r²SCAN predicts that the (11-20) surface of MnHgTe2 [R-3m] (3.8 Å film) has a theoretical energy gap of 0.83 eV.

Experimentally, GaP0.75As0.25 (alloy, F-43m) has a band gap of 2.12 eV (300 K, indirect, single-crystal epitaxial film, optical measurement). TPSSh gives nitrogen on the phosphorus site (site 1 of 3) in monoclinic Ga₄P₃As [Cc, #9] (1 in 12) a theoretical largest eigenvalue gap in the neighborhood of the Fermi level of 0.683 eV and a theoretical ε(lowest unoccupied) − ε(highest occupied) of 0.683 eV.

AM05 gives iridium on the silicon site (site 2 of 3) in moissanite-6H (SiC) (1 in 24) (remark: doubtful: the moment doesn't fit the electron count, so bands are partly filled on this k-mesh) a net μ_spin per cell of 0.500 μB and a largest on-site spin moment of 0.186 μB.

HSE06 gives a (11-20)-oriented surface of trigonal ZrTi₃C₂S₂ [P3m1, #156] (8.1 Å film) a mean density of states in a window of roughly ±0.2 eV centred on E_F of 0.281 states/eV per atom.

HSE06 gives a (010)-oriented surface of monoclinic CsPdTe [C2/m, #12] (6.9 Å film) a theoretical minimum direct band gap of 0.955 eV.

MS0 predicts that Cs3RbTeSSe4 [Cm] has a formation energy referenced to the Cm phases of Rb₄TeSSe₄ and Cs₄TeSSe₄ of 7.673 meV per atom.

LDA predicts that yttrium on the bismuth site in rhombohedral Bi₂Se₃ (1 in 14) (remark: doubtful: it includes the strain energy of another functional's geometry) has a ΔE_sub of -3.59 eV.

AM05 gives a (001)-oriented surface of scheelite RbReO₄ (6.5 Å film) a theoretical minimum direct band gap of 4.287 eV.

HSE06+D3 gives a sheet of monoclinic MgMoF₆ [C2/m, #12] (1 layer) an electron affinity χ of 5.46 eV.

vdW-DF3-opt1 gives cubic Mg₃CdSe₄ [P-43m, #215] a harmonic average of the effective mass of holes over crystal directions of 0.426 mₑ.

PBEsol gives a (110)-oriented surface of orthorhombic RbAlS₂ [Ama2, #40] (7.8 Å film) an electron affinity χ of 2.81 eV.

r²SCAN gives tantalum on the calcium site in rhombohedral Ba₄SrCa₂ [R-3m, #166] (25% Ta) a lattice constant a of 6.521 Å, a unit cell dimension c of 28.41 Å, an average distance from the impurity site to the 8 nearest atoms of 3.794 Å and a relative change in volume per atom of -11.02 %.